Task: estimate the r²SCAN+D3(BJ) result for Ca4In3 (R-3, rhombohedral) (remark: doubtful: it includes the strain energy of another functional's geometry).
Answer: E_form -0.53 eV per atom

Q: What does r²SCAN+D3(BJ) give for bromine substituting for sulfur (site 3 of 4) in TaReS4 (P-1, triclinic) (site fraction 1/24)?
A: The a is 6.465 Å, the unit cell dimension b is 6.590 Å, the c-axis length is 6.602 Å, the ⟨dNN⟩ (dopant site, 3-fold coordination) is 2.682 Å and the relative variation of the volume per atom is 1.173 %.

Q: What does HSE06 give for a Sc2SnN(11-20) slab (P63/mmc, hexagonal) (8.2 Å thin film)?
A: The electronic density of states near the Fermi level (within about 0.2 eV) is 0.474 states/eV per atom.

Q: What does r2SCAN give for a neutral vanadium-on-tantalum antisite (site 2 of 2) in Ta3VN4 (P-6m2, hexagonal) (32 atoms/cell)?
A: The mean outward displacement of first-shell atoms from the defect site is -0.023 Å and the largest displacement magnitude among host-lattice atoms is 0.039 Å.